Calculated properties

formula, space group, theory, result
Ba3Au2Bi4, C2/m, r2SCAN+rVV10, colour parameter L* 75; CIELAB a* -2; CIE 1976 b* coordinate 4; metric chroma C*ab 4
MoCl5, P-1, r2SCAN+U+rVV10 shifted to the HSE06 gap, "calculated optical absorption onset relative to Eg 0.13 eV; energy at which direct absorption first reaches 10 per micrometre 2.23 eV; linear absorption coefficient (direct transitions, 589 nm) 3.7 per μm; photovoltaic efficiency limit of a 0.5 μm film from direct optical transitions 29.6 %"
CsUI6, R-3, r2SCAN+U shifted to the HSE06 gap, "index of refraction at 589 nm for light polarized perpendicular to the c-axis 2.08; n (E ∥ c, λ = 589 nm) 2.43"
Pd15AlSn4, P4/mmm, DFT-r2SCAN, PDOS(EF) of palladium 4d orbitals per eV per atom of Pd 0.49; PDOS(EF) of aluminum 3p orbitals per eV per atom of Al 0.16; PDOS(EF) of tin 5s orbitals per eV per atom of Sn 0.11; PDOS(EF) of tin 5p orbitals per eV per atom of Sn 0.21